Relaxed structures from a DFT study of an adlayer of EtCp on Al-terminated Ni2Al3(10-11)

They can include metastable forms and reference structures, such as a clean host or a free molecule. Learned potentials proposed many of the starting structures, and made any amorphous part.

A slab (Al96C28H36Ni48), relaxed in rev-vdW-DF2 with the first 80 atoms held:
208
Lattice="14.4624 0 0 -5.5086 13.3723 0 0 0 30" pbc="T T F"
Al 3.022 0.398 6
Al 11.372 2.069 6
Al 5.26 3.741 6
Al -0.852 5.412 6
Al 7.498 7.084 6
Al 1.386 8.755 6
Al 9.737 10.427 6
Al 3.625 12.099 6
Al 5.679 1.039 6.107
Al 8.526 1.554 6.054
Al -0.432 2.711 6.107
Al 2.414 3.226 6.054
Al 7.918 4.382 6.107
Al 10.764 4.897 6.054
Al 1.806 6.054 6.107
Al 4.652 6.569 6.054
Al 10.156 7.725 6.107
Al -1.46 8.24 6.054
Al 4.044 9.397 6.107
Al 6.891 9.912 6.054
Al -2.068 11.068 6.107
Al 0.779 11.583 6.054
Al 6.283 12.74 6.107
Al -5.333 13.255 6.054
Ni 1.365 1.507 7.418
Ni 9.716 3.178 7.418
Ni 3.604 4.85 7.418
Ni -2.508 6.521 7.418
Ni 5.842 8.193 7.418
Ni -0.27 9.864 7.418
Ni 8.081 11.536 7.418
Ni 1.969 13.207 7.418
Ni 10.133 0.478 7.528
Ni 4.022 2.149 7.528
Ni 12.372 3.821 7.528
Ni 6.26 5.492 7.528
Ni 0.148 7.164 7.528
Ni 8.498 8.835 7.528
Ni 2.386 10.507 7.528
Ni -3.725 12.178 7.528
Al 5.819 0.945 8.839
Al -0.292 2.617 8.839
Al 8.058 4.288 8.839
Al 1.946 5.96 8.839
Al 10.296 7.631 8.839
Al 4.184 9.303 8.839
Al -1.928 10.974 8.839
Al 6.423 12.646 8.839
Al 2.973 0.43 8.892
Al 8.477 1.587 8.946
Al 11.324 2.102 8.892
Al 2.365 3.258 8.946
Al 5.212 3.773 8.892
Al 10.716 4.929 8.946
Al -0.9 5.445 8.892
Al 4.604 6.601 8.946
Al 7.45 7.116 8.892
Al -1.508 8.273 8.946
Al 1.338 8.788 8.892
Al 6.843 9.944 8.946
Al 9.689 10.459 8.892
Al 0.73 11.616 8.946
Al 3.577 12.131 8.892
Al -5.381 13.287 8.946
Ni 10.275 0.383 10.257
Ni 4.163 2.054 10.257
Ni 12.514 3.726 10.257
Ni 6.402 5.397 10.257
Ni 0.29 7.069 10.257
Ni 8.64 8.74 10.257
Ni 2.529 10.412 10.257
Ni -3.583 12.083 10.257
Ni 12.932 1.025 10.366
Ni 6.82 2.696 10.366
Ni 0.708 4.368 10.366
Ni 9.058 6.04 10.366
Ni 2.946 7.711 10.366
Ni -3.166 9.383 10.366
Ni 5.185 11.054 10.366
Ni -0.927 12.726 10.366
Al 8.575 1.487 11.626
Al 4.733 6.551 11.623
Al -1.408 8.174 11.628
Al -5.253 13.236 11.626
Al 11.244 2.133 11.712
Al 2.494 3.144 11.688
Al 5.154 3.836 11.716
Al 8.01 4.312 11.728
Al 10.868 4.856 11.677
Al 1.915 5.99 11.715
Al 1.263 8.816 11.719
Al 6.968 9.831 11.677
Al 9.629 10.521 11.711
Al -1.976 10.996 11.729
Al 0.881 11.538 11.675
Al 6.382 12.682 11.726
Al 2.933 0.44 11.797
Al 5.76 0.996 11.778
Al -0.365 2.654 11.783
Al -0.926 5.477 11.799
Al 7.414 7.128 11.803
Al 10.24 7.682 11.78
Al 4.116 9.338 11.777
Al 3.55 12.161 11.802
Ni 0.855 4.273 13.127
Ni 9.209 5.939 13.128
Ni 5.332 10.958 13.125
Ni -0.779 12.623 13.123
Ni 13.119 0.889 13.213
Ni 1.307 1.565 13.221
Ni 7.016 2.57 13.214
Ni 9.615 3.271 13.202
Ni 3.475 4.907 13.211
Ni -2.579 6.547 13.233
Ni 3.144 7.579 13.215
Ni 5.787 8.25 13.23
Ni -2.968 9.254 13.218
Ni -0.367 9.951 13.205
Ni 7.957 11.594 13.201
Ni 1.891 13.235 13.229
Al 8.896 1.331 14.324
Al 11.461 2.213 14.335
Al 5.148 3.586 14.338
Al 5.02 6.294 14.306
Al -1.085 8.012 14.327
Al 1.481 8.895 14.344
Al 9.638 10.288 14.334
Al -4.986 13 14.322
Al 3.089 0.516 14.548
Al 7.855 4.418 14.549
Al 1.74 6.096 14.524
Al -2.12 11.101 14.549
Al 6.23 12.778 14.548
Al 5.819 0.965 14.649
Al 2.497 3.181 14.612
Al 10.851 4.814 14.578
Al -0.925 5.293 14.561
Al 7.572 7.206 14.567
Al 4.17 9.304 14.647
Al 6.998 9.867 14.576
Al 0.86 11.5 14.577
Al 3.539 11.993 14.567
Al -0.311 2.589 14.666
Al 10.3 7.649 14.653
C -0.169 4.904 16.449
C 8.219 6.63 16.433
C 4.318 11.606 16.432
C -1.776 13.331 16.419
C 5.267 0.272 16.507
C 0.204 3.378 16.492
C 8.12 5.083 16.544
C 9.757 6.937 16.509
C 4.621 10.069 16.509
C -1.871 11.786 16.536
C 5.709 12.288 16.541
C 1.733 3.368 16.635
C 1.154 5.63 16.664
H 9.335 2.482 16.771
C 10.393 5.601 16.781
H 3.792 7.029 16.771
H -0.672 9.19 16.789
C 6.099 9.991 16.785
H 8.568 12.181 16.779
C 0.397 12.315 16.799
H 4.288 4.507 16.883
C 9.433 4.608 16.955
C 2.167 4.693 16.957
C -0.558 11.317 16.959
C 6.649 11.257 16.955
H 2.22 2.525 17.141
H 7.273 4.682 17.12
H 1.182 6.639 17.083
H -2.719 11.387 17.111
H 5.756 13.226 17.111
H 3.176 0.45 17.238
H 11.787 2.979 17.172
H -0.895 5.178 17.237
H 11.417 5.504 17.152
H 6.579 9.079 17.153
H 1.781 9.659 17.18
H 9.067 9.728 17.154
H 1.424 12.222 17.165
H 5.516 1.02 17.281
H -0.278 2.86 17.341
H 7.674 7.116 17.264
H 10.017 7.664 17.298
H 4.046 9.551 17.295
H 3.661 11.925 17.262
C 9.649 3.24 17.522
C 3.522 4.992 17.523
C -0.35 9.951 17.534
C 7.994 11.587 17.525
C 3.867 6.466 17.718
C 11.063 2.925 18.002
C 1.061 9.629 18.015
C 8.835 10.405 17.992
H 4.897 6.579 18.089
H 11.112 1.91 18.423
H 8.928 3.122 18.352
H 3.192 6.95 18.439
H -1.071 9.845 18.366
H 9.789 10.751 18.418
H 7.821 12.29 18.361
H 3.588 4.458 18.49
H 1.099 8.623 18.458
H 11.391 3.632 18.779
H 8.312 9.818 18.762
H 1.401 10.347 18.777

A slab (Al96C35H45Ni48), relaxed in rev-vdW-DF2 with the first 80 atoms held:
224
Lattice="14.4624 0 0 -5.5086 13.3723 0 0 0 30" pbc="T T F"
Al 3.022 0.398 6
Al 11.372 2.069 6
Al 5.26 3.741 6
Al -0.852 5.412 6
Al 7.498 7.084 6
Al 1.386 8.755 6
Al 9.737 10.427 6
Al 3.625 12.099 6
Al 5.679 1.039 6.107
Al 8.526 1.554 6.054
Al -0.432 2.711 6.107
Al 2.414 3.226 6.054
Al 7.918 4.382 6.107
Al 10.764 4.897 6.054
Al 1.806 6.054 6.107
Al 4.652 6.569 6.054
Al 10.156 7.725 6.107
Al -1.46 8.24 6.054
Al 4.044 9.397 6.107
Al 6.891 9.912 6.054
Al -2.068 11.068 6.107
Al 0.779 11.583 6.054
Al 6.283 12.74 6.107
Al -5.333 13.255 6.054
Ni 1.365 1.507 7.418
Ni 9.716 3.178 7.418
Ni 3.604 4.85 7.418
Ni -2.508 6.521 7.418
Ni 5.842 8.193 7.418
Ni -0.27 9.864 7.418
Ni 8.081 11.536 7.418
Ni 1.969 13.207 7.418
Ni 10.133 0.478 7.528
Ni 4.022 2.149 7.528
Ni 12.372 3.821 7.528
Ni 6.26 5.492 7.528
Ni 0.148 7.164 7.528
Ni 8.498 8.835 7.528
Ni 2.386 10.507 7.528
Ni -3.725 12.178 7.528
Al 5.819 0.945 8.839
Al -0.292 2.617 8.839
Al 8.058 4.288 8.839
Al 1.946 5.96 8.839
Al 10.296 7.631 8.839
Al 4.184 9.303 8.839
Al -1.928 10.974 8.839
Al 6.423 12.646 8.839
Al 2.973 0.43 8.892
Al 8.477 1.587 8.946
Al 11.324 2.102 8.892
Al 2.365 3.258 8.946
Al 5.212 3.773 8.892
Al 10.716 4.929 8.946
Al -0.9 5.445 8.892
Al 4.604 6.601 8.946
Al 7.45 7.116 8.892
Al -1.508 8.273 8.946
Al 1.338 8.788 8.892
Al 6.843 9.944 8.946
Al 9.689 10.459 8.892
Al 0.73 11.616 8.946
Al 3.577 12.131 8.892
Al -5.381 13.287 8.946
Ni 10.275 0.383 10.257
Ni 4.163 2.054 10.257
Ni 12.514 3.726 10.257
Ni 6.402 5.397 10.257
Ni 0.29 7.069 10.257
Ni 8.64 8.74 10.257
Ni 2.529 10.412 10.257
Ni -3.583 12.083 10.257
Ni 12.932 1.025 10.366
Ni 6.82 2.696 10.366
Ni 0.708 4.368 10.366
Ni 9.058 6.04 10.366
Ni 2.946 7.711 10.366
Ni -3.166 9.383 10.366
Ni 5.185 11.054 10.366
Ni -0.927 12.726 10.366
Al 4.724 6.521 11.632
Al -1.408 8.171 11.65
Al -5.259 13.214 11.637
Al 2.923 0.464 11.731
Al 5.79 0.955 11.715
Al 8.603 1.473 11.69
Al 11.262 2.164 11.715
Al -0.346 2.643 11.743
Al 2.499 3.166 11.671
Al 5.156 3.816 11.7
Al 8.015 4.333 11.725
Al 10.845 4.876 11.657
Al 7.393 7.137 11.738
Al 1.258 8.834 11.701
Al 6.977 9.848 11.675
Al 9.636 10.509 11.714
Al -1.985 10.995 11.741
Al 0.879 11.544 11.68
Al 6.372 12.692 11.749
Al -0.938 5.466 11.816
Al 1.883 6.011 11.768
Al 10.222 7.675 11.802
Al 4.12 9.338 11.762
Al 3.536 12.152 11.814
Ni 0.857 4.258 13.133
Ni 5.346 10.961 13.136
Ni 13.121 0.896 13.216
Ni 1.288 1.578 13.229
Ni 6.972 2.602 13.151
Ni 9.586 3.249 13.192
Ni 3.514 4.892 13.197
Ni 3.157 7.577 13.235
Ni 5.774 8.259 13.211
Ni -2.99 9.245 13.244
Ni -0.36 9.956 13.209
Ni 7.985 11.575 13.22
Ni -0.778 12.588 13.174
Ni 9.245 5.915 13.283
Ni -2.586 6.576 13.26
Ni 1.874 13.259 13.3
Al 11.295 2 14.347
Al 5.194 3.675 14.328
Al 1.425 8.788 14.336
Al 9.664 10.314 14.342
Al 3.053 0.449 14.371
Al 11.045 4.669 14.422
Al 4.991 6.35 14.361
Al 7.558 7.164 14.394
Al -1.143 8.086 14.404
Al -5.012 13.025 14.366
Al 5.649 1.059 14.462
Al 8.628 1.508 14.592
Al -0.438 2.686 14.571
Al 2.541 3.139 14.572
Al 7.844 4.384 14.563
Al -0.826 5.421 14.607
Al 1.886 6.015 14.618
Al 4.105 9.382 14.604
Al 7.017 9.816 14.584
Al -2.066 11.038 14.627
Al 0.947 11.435 14.567
Al 3.621 12.147 14.579
Al 6.335 12.711 14.597
Al 10.25 7.636 14.74
C 4.361 11.668 16.447
C -0.077 4.879 16.453
C 1.461 5.221 16.465
C 4.553 10.107 16.481
C -0.141 3.337 16.583
C 5.799 12.242 16.584
C 8.31 2.152 16.723
C 2.132 3.881 16.691
H -0.636 12.952 16.708
C 7.967 3.57 16.794
C 10.381 7.711 16.848
C 6.014 9.918 16.765
C -1.676 10.96 16.8
C -0.558 11.873 16.826
C 1.181 2.884 16.931
H 8.705 4.362 16.946
H -2.178 6.484 16.906
H 10.773 8.737 16.884
H 0.866 0.767 17.042
H 9.315 1.789 16.959
H 4.975 5.055 17.005
C 6.665 11.132 16.952
H 8.538 12.163 17.04
C 7.128 1.436 17.08
H -0.979 2.9 17.146
H 3.149 3.794 17.088
H 1.571 8.149 17.053
H 6.427 8.965 17.106
C 0.606 11.148 17.124
H -2.682 11.29 17.084
H 7.067 0.356 17.194
C 6.614 3.671 17.222
C 11.244 6.589 17.205
H 3.928 9.609 17.24
C -1.136 9.679 17.23
H 5.92 13.157 17.182
C 6.096 2.356 17.332
H -0.582 5.353 17.312
H 1.724 5.921 17.276
H 8.656 10.422 17.341
H 1.601 11.563 17.296
H 3.732 12.009 17.291
H 2.534 1.274 17.354
H 6.526 5.797 17.377
C 0.232 9.791 17.424
C 1.479 1.548 17.532
C 9.126 7.45 17.546
H -1.73 8.794 17.451
C 8.032 11.311 17.534
H 5.074 2.099 17.614
H 10.979 3.608 17.648
C 5.893 4.927 17.612
H 8.277 8.13 17.574
C 1.176 8.735 17.911
C 10.537 5.685 17.981
C 9.226 6.245 18.206
H 2.056 9.228 18.357
C 11.042 4.353 18.469
H -0.294 7.223 18.494
H 12.12 4.443 18.691
H 8.446 5.786 18.811
C 0.55 7.779 18.929
C 1.187 1.55 19.043
C 7.96 11.569 19.048
C 5.503 4.939 19.097
H 0.128 1.77 19.24
H 4.828 4.104 19.338
H 1.285 7.043 19.286
H 7.372 12.471 19.271
H 4.988 5.877 19.354
H 1.422 0.569 19.48
H 9.247 3.6 19.463
H 8.97 11.706 19.462
H 1.793 2.311 19.557
H 7.492 10.719 19.566
C 10.305 3.803 19.691
H 6.39 4.843 19.741
H 0.168 8.336 19.798
H 10.756 2.857 20.026
H 10.341 4.514 20.529

A slab (Al96C35H45Ni48), relaxed in rev-vdW-DF2 with the first 80 atoms held:
224
Lattice="14.4624 0 0 -5.5086 13.3723 0 0 0 30" pbc="T T F"
Al 3.022 0.398 6
Al 11.372 2.069 6
Al 5.26 3.741 6
Al -0.852 5.412 6
Al 7.498 7.084 6
Al 1.386 8.755 6
Al 9.737 10.427 6
Al 3.625 12.099 6
Al 5.679 1.039 6.107
Al 8.526 1.554 6.054
Al -0.432 2.711 6.107
Al 2.414 3.226 6.054
Al 7.918 4.382 6.107
Al 10.764 4.897 6.054
Al 1.806 6.054 6.107
Al 4.652 6.569 6.054
Al 10.156 7.725 6.107
Al -1.46 8.24 6.054
Al 4.044 9.397 6.107
Al 6.891 9.912 6.054
Al -2.068 11.068 6.107
Al 0.779 11.583 6.054
Al 6.283 12.74 6.107
Al -5.333 13.255 6.054
Ni 1.365 1.507 7.418
Ni 9.716 3.178 7.418
Ni 3.604 4.85 7.418
Ni -2.508 6.521 7.418
Ni 5.842 8.193 7.418
Ni -0.27 9.864 7.418
Ni 8.081 11.536 7.418
Ni 1.969 13.207 7.418
Ni 10.133 0.478 7.528
Ni 4.022 2.149 7.528
Ni 12.372 3.821 7.528
Ni 6.26 5.492 7.528
Ni 0.148 7.164 7.528
Ni 8.498 8.835 7.528
Ni 2.386 10.507 7.528
Ni -3.725 12.178 7.528
Al 5.819 0.945 8.839
Al -0.292 2.617 8.839
Al 8.058 4.288 8.839
Al 1.946 5.96 8.839
Al 10.296 7.631 8.839
Al 4.184 9.303 8.839
Al -1.928 10.974 8.839
Al 6.423 12.646 8.839
Al 2.973 0.43 8.892
Al 8.477 1.587 8.946
Al 11.324 2.102 8.892
Al 2.365 3.258 8.946
Al 5.212 3.773 8.892
Al 10.716 4.929 8.946
Al -0.9 5.445 8.892
Al 4.604 6.601 8.946
Al 7.45 7.116 8.892
Al -1.508 8.273 8.946
Al 1.338 8.788 8.892
Al 6.843 9.944 8.946
Al 9.689 10.459 8.892
Al 0.73 11.616 8.946
Al 3.577 12.131 8.892
Al -5.381 13.287 8.946
Ni 10.275 0.383 10.257
Ni 4.163 2.054 10.257
Ni 12.514 3.726 10.257
Ni 6.402 5.397 10.257
Ni 0.29 7.069 10.257
Ni 8.64 8.74 10.257
Ni 2.529 10.412 10.257
Ni -3.583 12.083 10.257
Ni 12.932 1.025 10.366
Ni 6.82 2.696 10.366
Ni 0.708 4.368 10.366
Ni 9.058 6.04 10.366
Ni 2.946 7.711 10.366
Ni -3.166 9.383 10.366
Ni 5.185 11.054 10.366
Ni -0.927 12.726 10.366
Al 10.841 4.872 11.65
Al 4.715 6.513 11.629
Al -1.404 8.176 11.649
Al -5.268 13.211 11.633
Al 2.905 0.459 11.717
Al 8.598 1.465 11.713
Al 11.262 2.162 11.711
Al -0.342 2.638 11.727
Al 2.507 3.171 11.685
Al 5.164 3.815 11.738
Al 8.001 4.339 11.748
Al 7.387 7.142 11.724
Al 1.255 8.843 11.687
Al 6.981 9.85 11.675
Al 9.638 10.511 11.715
Al -1.976 11.003 11.737
Al 0.882 11.557 11.678
Al 6.37 12.693 11.749
Al 5.76 0.975 11.775
Al -0.945 5.469 11.8
Al 1.881 6.013 11.775
Al 10.222 7.678 11.79
Al 4.118 9.336 11.758
Al 3.539 12.15 11.807
Ni 6.955 2.612 13.131
Ni 0.845 4.261 13.125
Ni 5.349 10.955 13.125
Ni 13.124 0.891 13.213
Ni 1.273 1.586 13.221
Ni 9.595 3.241 13.175
Ni 3.51 4.883 13.212
Ni 9.245 5.926 13.248
Ni -2.589 6.591 13.246
Ni 3.157 7.571 13.232
Ni 5.77 8.259 13.197
Ni -3.002 9.255 13.223
Ni -0.362 9.959 13.198
Ni 7.984 11.58 13.221
Ni -0.762 12.6 13.197
Ni 1.888 13.246 13.268
Al 3.115 0.534 14.336
Al 11.282 1.993 14.339
Al 4.999 6.335 14.339
Al 1.414 8.765 14.311
Al 9.652 10.307 14.34
Al -4.96 13.013 14.343
Al 5.183 3.647 14.434
Al 11.035 4.677 14.406
Al 7.548 7.155 14.373
Al -1.17 8.124 14.416
Al -0.486 2.723 14.526
Al 2.506 3.147 14.605
Al 7.923 4.362 14.611
Al -0.829 5.464 14.563
Al 1.894 5.994 14.637
Al 4.103 9.374 14.594
Al 7.008 9.813 14.584
Al -2.092 11.068 14.591
Al 0.949 11.423 14.568
Al 3.617 12.132 14.558
Al 6.325 12.713 14.589
Al 5.799 0.999 14.66
Al 8.629 1.507 14.652
Al 10.236 7.632 14.725
C -0.155 4.928 16.426
C 4.355 11.658 16.431
C 7.876 2.064 16.48
C 1.396 5.168 16.466
C 4.564 10.101 16.467
C 6.403 1.592 16.577
C -0.321 3.406 16.577
C 7.806 3.601 16.567
C 5.782 12.247 16.582
H 0.774 0.749 16.736
C 1.98 3.773 16.674
C 6.031 9.927 16.744
H -0.852 12.873 16.743
H -2.193 6.422 16.804
C 10.395 7.69 16.821
C -1.757 10.824 16.798
C -0.708 11.799 16.825
C 0.941 2.857 16.948
H 4.099 5.624 16.879
H 2.005 8.574 16.931
H 10.815 8.704 16.867
C 6.661 11.153 16.949
C 5.645 2.812 16.966
C 6.45 3.926 17.049
H 6.616 6.047 17.045
C 0.524 11.143 17.026
H 8.56 12.137 16.958
H -1.221 3.01 17.06
H 2.952 3.647 17.149
H 8.625 4.097 17.104
C 11.245 6.544 17.14
H 6.453 8.982 17.099
C -1.125 9.56 17.137
H -2.791 11.07 17.058
H 3.197 1.12 17.247
H 3.955 9.603 17.238
H 1.472 11.646 17.23
H 5.887 13.175 17.161
H 6.258 0.753 17.277
H 8.49 1.64 17.298
H 4.612 2.781 17.307
H -0.644 5.45 17.266
H 1.686 5.83 17.301
C 0.239 9.752 17.287
H 3.704 11.999 17.258
H -1.643 8.626 17.355
H 8.628 10.428 17.41
C 1.074 1.481 17.521
C 8.029 11.347 17.523
H 10.901 3.566 17.595
C 6.115 5.261 17.641
C 9.164 7.454 17.571
H 8.33 8.151 17.636
C 1.225 8.71 17.71
C 4.647 5.617 17.836
H 0.704 7.742 17.788
C 10.549 5.656 17.942
C 2.447 1.095 18.053
C 9.269 6.248 18.225
H 0.307 1.375 18.309
H 4.554 6.621 18.279
C 11.025 4.307 18.412
H 2.436 0.074 18.463
H 4.135 4.909 18.507
H 12.112 4.359 18.599
H 6.615 5.295 18.626
H 2.78 1.777 18.85
H 8.515 5.807 18.871
C 1.912 9.042 19.042
H 2.454 9.998 18.986
C 7.966 11.745 19.006
H 7.4 12.678 19.143
H 2.635 8.258 19.316
H 8.98 11.895 19.406
H 9.242 3.61 19.467
H 7.476 10.961 19.602
C 10.312 3.782 19.659
H 1.169 9.124 19.849
H 10.746 2.824 19.981
H 10.396 4.492 20.495

A slab (Al96C35H45Ni48), relaxed in rev-vdW-DF2 with the first 80 atoms held:
224
Lattice="14.4624 0 0 -5.5086 13.3723 0 0 0 30" pbc="T T F"
Al 3.022 0.398 6
Al 11.372 2.069 6
Al 5.26 3.741 6
Al -0.852 5.412 6
Al 7.498 7.084 6
Al 1.386 8.755 6
Al 9.737 10.427 6
Al 3.625 12.099 6
Al 5.679 1.039 6.107
Al 8.526 1.554 6.054
Al -0.432 2.711 6.107
Al 2.414 3.226 6.054
Al 7.918 4.382 6.107
Al 10.764 4.897 6.054
Al 1.806 6.054 6.107
Al 4.652 6.569 6.054
Al 10.156 7.725 6.107
Al -1.46 8.24 6.054
Al 4.044 9.397 6.107
Al 6.891 9.912 6.054
Al -2.068 11.068 6.107
Al 0.779 11.583 6.054
Al 6.283 12.74 6.107
Al -5.333 13.255 6.054
Ni 1.365 1.507 7.418
Ni 9.716 3.178 7.418
Ni 3.604 4.85 7.418
Ni -2.508 6.521 7.418
Ni 5.842 8.193 7.418
Ni -0.27 9.864 7.418
Ni 8.081 11.536 7.418
Ni 1.969 13.207 7.418
Ni 10.133 0.478 7.528
Ni 4.022 2.149 7.528
Ni 12.372 3.821 7.528
Ni 6.26 5.492 7.528
Ni 0.148 7.164 7.528
Ni 8.498 8.835 7.528
Ni 2.386 10.507 7.528
Ni -3.725 12.178 7.528
Al 5.819 0.945 8.839
Al -0.292 2.617 8.839
Al 8.058 4.288 8.839
Al 1.946 5.96 8.839
Al 10.296 7.631 8.839
Al 4.184 9.303 8.839
Al -1.928 10.974 8.839
Al 6.423 12.646 8.839
Al 2.973 0.43 8.892
Al 8.477 1.587 8.946
Al 11.324 2.102 8.892
Al 2.365 3.258 8.946
Al 5.212 3.773 8.892
Al 10.716 4.929 8.946
Al -0.9 5.445 8.892
Al 4.604 6.601 8.946
Al 7.45 7.116 8.892
Al -1.508 8.273 8.946
Al 1.338 8.788 8.892
Al 6.843 9.944 8.946
Al 9.689 10.459 8.892
Al 0.73 11.616 8.946
Al 3.577 12.131 8.892
Al -5.381 13.287 8.946
Ni 10.275 0.383 10.257
Ni 4.163 2.054 10.257
Ni 12.514 3.726 10.257
Ni 6.402 5.397 10.257
Ni 0.29 7.069 10.257
Ni 8.64 8.74 10.257
Ni 2.529 10.412 10.257
Ni -3.583 12.083 10.257
Ni 12.932 1.025 10.366
Ni 6.82 2.696 10.366
Ni 0.708 4.368 10.366
Ni 9.058 6.04 10.366
Ni 2.946 7.711 10.366
Ni -3.166 9.383 10.366
Ni 5.185 11.054 10.366
Ni -0.927 12.726 10.366
Al 4.722 6.518 11.631
Al -1.408 8.171 11.65
Al -5.261 13.214 11.64
Al 2.921 0.464 11.733
Al 5.787 0.957 11.719
Al 8.602 1.474 11.691
Al 11.262 2.166 11.712
Al -0.342 2.641 11.739
Al 2.499 3.165 11.678
Al 5.157 3.814 11.704
Al 8.012 4.333 11.726
Al 10.844 4.877 11.655
Al 7.391 7.137 11.737
Al 1.257 8.838 11.691
Al 6.977 9.848 11.675
Al 9.636 10.508 11.716
Al -1.985 10.996 11.739
Al 0.878 11.548 11.675
Al -0.941 5.466 11.81
Al 1.881 6.013 11.774
Al 10.22 7.674 11.801
Al 4.121 9.336 11.762
Al 3.537 12.152 11.813
Al 6.372 12.694 11.752
Ni 0.857 4.261 13.135
Ni 5.345 10.96 13.136
Ni 13.121 0.899 13.222
Ni 1.281 1.582 13.244
Ni 6.971 2.6 13.154
Ni 9.586 3.252 13.19
Ni 3.514 4.882 13.2
Ni 3.165 7.571 13.238
Ni 5.772 8.258 13.213
Ni -2.998 9.25 13.237
Ni -0.359 9.955 13.199
Ni 7.985 11.576 13.222
Ni -0.777 12.586 13.175
Ni 9.245 5.911 13.282
Ni -2.587 6.582 13.26
Ni 1.875 13.257 13.301
Al 11.283 1.991 14.34
Al 5.182 3.655 14.334
Al 1.412 8.757 14.322
Al 9.663 10.314 14.346
Al 3.056 0.447 14.373
Al 11.059 4.665 14.416
Al 5 6.338 14.356
Al 7.557 7.163 14.393
Al -1.166 8.113 14.411
Al -5.013 13.025 14.37
Al 5.654 1.048 14.471
Al 8.626 1.511 14.593
Al -0.474 2.723 14.558
Al 2.522 3.139 14.601
Al 7.839 4.384 14.567
Al -0.81 5.464 14.586
Al 1.911 5.999 14.636
Al 4.098 9.386 14.601
Al 7.015 9.815 14.584
Al -2.062 11.038 14.622
Al 0.961 11.416 14.55
Al 3.625 12.153 14.578
Al 6.336 12.709 14.598
Al 10.243 7.632 14.738
C -0.077 4.946 16.44
C 4.355 11.672 16.447
C 1.478 5.189 16.472
C 4.543 10.111 16.483
C -0.236 3.42 16.594
C 5.793 12.243 16.581
C 8.36 2.195 16.723
C 2.068 3.801 16.706
H -0.553 12.883 16.749
H 0.825 0.775 16.817
C 7.981 3.606 16.781
C 10.367 7.686 16.845
C 6.001 9.919 16.776
C -1.642 10.914 16.793
C -0.502 11.799 16.838
H 9.38 1.862 16.935
H 8.703 4.412 16.935
H -2.244 6.382 16.918
H 10.801 8.695 16.875
C 1.035 2.884 16.981
H 4.947 5.001 17.001
H 1.925 8.382 17.001
C 6.656 11.132 16.957
H 8.558 12.11 16.966
C 7.204 1.452 17.104
H -1.122 3.034 17.114
H 6.411 8.964 17.116
C 0.651 11.043 17.099
H -2.638 11.254 17.095
H 7.17 0.369 17.221
H 3.27 1.117 17.237
H 3.059 3.676 17.154
C 6.63 3.673 17.226
C 11.186 6.536 17.225
C -1.123 9.608 17.17
H 3.914 9.616 17.241
H 5.912 13.159 17.178
H -0.56 5.47 17.283
H 1.774 5.863 17.294
C 0.249 9.682 17.347
H 1.653 11.441 17.264
H 3.727 12.016 17.291
C 6.151 2.347 17.357
H 6.477 5.798 17.359
H -1.719 8.719 17.369
H 8.626 10.4 17.412
C 8.027 11.319 17.53
C 1.165 1.516 17.574
C 5.872 4.911 17.606
C 9.106 7.496 17.559
H 8.282 8.205 17.565
H 5.143 2.069 17.659
H 11.249 3.712 17.806
H 0.557 7.638 17.832
C 1.149 8.565 17.773
C 10.45 5.691 18.038
C 2.548 1.119 18.071
C 9.166 6.31 18.256
H 0.423 1.442 18.391
H 2.537 0.108 18.503
C 10.894 4.376 18.617
H 2.914 1.815 18.842
H 8.375 5.885 18.873
C 7.97 11.711 19.015
H 10.025 3.865 19.067
C 5.484 4.929 19.091
C 1.843 8.829 19.116
H 2.45 9.746 19.08
H -1.562 4.982 19.234
H 7.404 12.644 19.158
H 4.83 4.08 19.342
H 4.946 5.856 19.338
H 2.51 7.994 19.382
H 8.985 11.86 19.41
H 7.483 10.925 19.609
C 12.002 4.52 19.669
H 6.373 4.862 19.736
H 1.101 8.949 19.919
H 12.289 3.539 20.08
H 11.668 5.157 20.502
